Simulation summary

monoclinic hafnium dioxide (P21/c, monoclinic), pair made of a Ca-for-Hf substitution and a Ta-for-Hf substitution, charge -2, spin 1/2, about C1 symmetry, nucleus: Hf with 7 O at 2.06 to 2.25 Å, 3.43 Å from the atom with the most spin by DD-PBE0 on HSE06 geometries (remark: hardly checked against measurements for such a metal; the isotropic part lacks core polarization) => isotropic component of the ¹⁷⁷Hf hyperfine tensor 9.97 MHz, dipolar ¹⁷⁷Hf hyperfine coupling constant T (A∥ = a_iso + 2T) 0.36 MHz